According to r2SCAN meta-GGA, CrSeI (space group P21/m) has a hole effective mass mh* harmonically averaged over directions of 1.035 m_0 and a largest on-site spin moment of 3.224 μB.
At the r²SCAN+rVV10 level, a sheet of Sn4PtS3Se7 (space group Cm) (2 layers) shows a hole effective mass mh* harmonically averaged over directions of 0.520 m_0.
At the optB88-vdW level, ordered In0.4Ga0.2Al0.4As (space group C2) shows a hole effective mass mh* harmonically averaged over directions of 0.121 m_0.
At the r2SCAN meta-GGA level, In3GaAl4Sb8 (space group Pm) shows a hole effective mass mh* harmonically averaged over directions of 0.125 m_0.
According to DFT-LDA, ordered Cd0.5Mg0.375Zn0.125O (space group P1) has a hole effective mass mh* harmonically averaged over directions of 0.524 m_0.
According to DFT-LDA, cadmium(II) bromide (space group P63mc) (remark: doubtful) has a hole effective mass mh* harmonically averaged over directions of 3.665 m_0.
At the DFT-LDA level, Ge3ZnO4 (space group Pm) shows a hole effective mass mh* harmonically averaged over directions of 0.706 m_0.
According to r²SCAN+rVV10, TlHCl2 (space group P21/m) has a hole effective mass mh* harmonically averaged over directions of 0.938 m_0.